Cd1 Mg2 Se3 in Cc, monoclinic
functional: DFT-r2SCAN
optical dielectric constant calculated with r2SCAN: 4.83

wurtzite MgTe in P63mc
functional: DFT-r2SCAN
optical dielectric constant calculated with r2SCAN: 4.96

Cd1 Ge1 Li2 O4 in Pmn2₁, orthorhombic
functional: DFT-r2SCAN
optical dielectric constant calculated with r2SCAN: 3.30

Cs10BiAsS8Cl4 in Imm2
functional: DFT-r2SCAN
optical dielectric constant calculated with r2SCAN: 2.97